r²SCAN predicts that ScCl₃ (#148) has a density of 2.28 g/cm³ and an energy above competing phases of -762 meV/atom. Experimentally, it has a density of 2.39 g/cm³ (D0_5 type).

GGA-PBEsol predicts that Pb₃Zr₂N₂S₂ (#164) has a density of 7.52 g/cm³ and a states at Fermi level of 0.47 per eV per atom.

GGA-PBE gives Zr₂TiSi (#82) a density of 5.56 g/cm³, an energy above competing phases of 118 meV/atom, a cohesive energy of 6.03 eV/atom and a states at Fermi level of 1.28 per eV per atom.

r²SCAN gives Ac₂TiO₅ (#62) a density of 7.22 g/cm³, an energy above competing phases of -1 meV/atom and a cohesive energy of 6.88 eV/atom.